DFT results

- SmErCl6 [P-3]: r2SCAN meta-GGA (remark: 4f moments left out) net magnetic moment 0.00 μB per atom
- YAg2Si2 [I4/mmm]: r2SCAN meta-GGA net magnetic moment 0.00 μB per atom
- NaNbSe2 [R3m]: r2SCAN meta-GGA net magnetic moment 0.00 μB per atom
- BRe2Ta [Cmcm]: DFT (PBE) net magnetic moment 0.00 μB per atom
- FeMn2NaO4 [I-4]: r2SCAN+U net magnetic moment 0.62 μB per atom
- Ir6Mn6Nb [Cmmm]: r2SCAN meta-GGA net magnetic moment 0.02 μB per atom
- Ac2NiPdO6 [Fm-3m]: r2SCAN+U net magnetic moment 0.00 μB per atom
- F8NpRb2 [I4/mmm]: r2SCAN meta-GGA (remark: the magnetic order is undecided) net magnetic moment 0.09 μB per atom
- Br6PbPt [R-3]: r2SCAN+rVV10 net magnetic moment 0.00 μB per atom
- SrBe3O4 [P-62c]: r2SCANh net magnetic moment 0.00 μB per atom
- C2NZr3 [P6_3/mmc]: r2SCAN meta-GGA net magnetic moment 0.00 μB per atom
- I4MnPb [R-3m]: r2SCAN+rVV10 net magnetic moment 0.83 μB per atom